Simulation summary

According to r²SCAN+rVV10+SOC, ZrNb3C2P2 in P3m1 has an average volume per atom of 14.0 A^3/atom. At the BEEF-vdW level, MnCo2Ir2ZnGa2 in P4mm shows an average volume per atom of 13.1 A^3/atom.